Simulation summary

* CuRhY$_2$ (space group P2$_1$/m, no. 11): r2SCAN stiffness coefficient c$_{46}$ 5.3 GPa
* Ta$_6$LaCs$_2$O$_3$Br$_{15}$ (space group P-31c, no. 163): r2SCAN+SOC magnitude of the valence-band spin splitting 0.00 meV, k-linear spin-splitting coefficient of the valence band 0.00 eV Å, spin-orbit-induced spin splitting in the conduction band 0.00 meV, spin-splitting strength α in the conduction band 0.00 eV Å
* MgCaSrSbP (space group Cmc2$_1$, no. 36): r2SCAN+rVV10 first-order pressure coefficient of the electronic gap -27.0 meV/GPa, calculated volumetric deformation potential of the energy gap 1.19 eV, calculated slope of the minimum direct gap vs. ln(V/V$_0$) 1.04 eV, B 44.2 GPa
* VZrAs (space group I4/mmm, no. 139): r2SCAN+SOC V orbital moment for magnetization along the c axis -0.017 μB, orbital moment of V for a-axis magnetisation -0.013 μB
* Ag3SnAs7 (space group P21/m): r2SCAN formation energy per atom 0.0 eV per atom
* Sn$_2$CaO$_4$ (space group Imma, no. 74): r2SCAN stiffness coefficient c$_{44}$ 1.4 GPa, stiffness coefficient c$_{55}$ 35.6 GPa, stiffness coefficient c$_{66}$ 24.6 GPa
* OsCoCsP$_2$ (space group I-4m2, no. 119): r2SCAN abs. cross section per particle volume (small sphere in water, 400–700 nm) 16 μm²/μm³, abs. cross section per particle volume (small sphere in water, 700–1350 nm) 3.7 μm²/μm³
* Al$_2$PtTi$_3$N (space group Fd-3m, no. 227): r2SCAN unscreened Drude plasma frequency ħω_p 1.87 eV, first (lowest) plasmon energy 18.18 eV, quasi-static Q$_{LSPR}$ (−ε$_1$/ε$_2$) at 633 nm 0.19, solar absorptance α$_s$ (opaque) 45 %, visible light transmittance of a 10 nm film 30 %, mean interband ε″ (800–2500 nm) 41
* HfTiFe (space group Imma): r2SCAN ε″ (interband, 3 eV) 15, ε″ (interband, 5 eV) 7.8
* Rb$_3$NpO$_4$(OH)$_2$·H$_2$O (space group P2$_1$/c, no. 14): r2SCAN shifted to the HSE06 gap+SOC principal refractive index at 589 nm (axis close to the bc-plane normal) 1.67, refractive index along the b axis at 589 nm 1.72, refractive index at 589 nm at 3° to the c axis 1.79
* BiPt$_7$Sb$_2$ (space group I4/mmm, no. 139): r2SCAN Fermi-level DOS projected onto Pt 5d orbitals (per eV per Pt atom) 0.21, Fermi-level DOS projected onto Bi 6s orbitals (per eV per Bi atom) 0.052, Fermi-level DOS projected onto Bi 6p orbitals (per eV per Bi atom) 0.25, Fermi-level DOS projected onto Sb 5s orbitals (per eV per Sb atom) 0.098, Fermi-level DOS projected onto Sb 5p orbitals (per eV per Sb atom) 0.13
* Hf$_2$CBi$_2$ (space group R-3m, no. 166): r2SCAN+rVV10 formation energy per atom -0.6 eV per atom
* Ir$_2$TaHf (space group P4/mmm, no. 123): r2SCAN R(450 nm) 55 %, R(550 nm) 47 %, R(633 nm) 43 %, R(650 nm) 43 %
* TiNi9Ge2 (space group P4/mmm): r2SCAN ε″ (interband, 3 eV) 16, ε″ (interband, 5 eV) 8.7
* InCa$_2$SbAs (space group P2$_1$/m, no. 11): r2SCAN+rVV10 In 5s orbital occupancy per atom 1.2, DOS-weighted average of E − E$_F$ over occupied In 5s states -5.96 eV, In 5p orbital occupancy per atom 2.1, Sb 5s orbital occupancy per atom 1.8, DOS-weighted average of E − E$_F$ over occupied Sb 5s states -9.23 eV, Sb 5p orbital occupancy per atom 4.0
* PbBa$_3$Br$_4$F$_4$ (space group P4mm, no. 99): r2SCAN shifted to the HSE06 gap+SOC static refractive index n(0) 1.90, optical dielectric constant 3.59, optical constant n at 589 nm 1.94, birefringence in the long-wavelength limit 0.032, birefringence at 589 nm 0.038, V-number 25